Calculated properties

Within DFT-PBEsol, a sheet of WMoSe4 (+1% biaxial strain in its plane) is found to have an electron affinity of 3.82 eV. Within DFT (r2SCAN), a free-standing 2D crystal of MoSTe (uniaxial strain of -1% parallel to the shortest primitive vector) (remark: doubtful) is found to have an electron affinity of 4.95 eV. A free-standing 2D crystal of SnMgO2 (using the SnCdO2 cell parameters) was studied in DFT-PBE (remark: doubtful), where its electron affinity equals 1.98 eV. Within hybrid DFT (HSE06), a sheet of LiBiBr4 is found to have an electron affinity of 4.26 eV. Within DFT (LDA), a sheet of Bi5SbSeTe8 is found to have an electron affinity of 4.71 eV. A free-standing 2D crystal of Sb2Se2Te was studied in revPBE+SOC (remark: doubtful), where its electron affinity equals 4.68 eV. Within PBE0@PBE, a sheet of InTe (-2% biaxial strain in its plane) is found to have an electron affinity of 3.29 eV. A sheet of Ge2PtS3Se3 (+2% biaxial strain in its plane) was studied in DFT-PBE (remark: doubtful), where its electron affinity equals 5.02 eV. Within DFT-PBEsol, a free-standing 2D crystal of gallium telluride (GaTe) (biaxially strained in plane by +1%) is found to have an electron affinity of 3.86 eV. A free-standing 2D crystal of tungsten ditelluride (WTe2) was studied in HSE06@PBE, where its electron affinity equals 3.09 eV. Within HSE06@PBE, a free-standing 2D crystal of Ge2SSe (+0.5% in-plane uniaxial strain perpendicular to the shortest lattice vector) is found to have an electron affinity of 3.03 eV. A free-standing 2D crystal of W2MoS6 was studied in DFT-PBEsol, where its electron affinity equals 3.96 eV.